First-principles data

Task: estimate the r²SCAN result for the (10-10) surface of IrCo [P-3m1] (6.9 Å film).
Answer: work function 5.1 eV